cubic perovskite BaPaO3 was studied in r²SCAN, where its atomic volume equals 18 A^3/atom.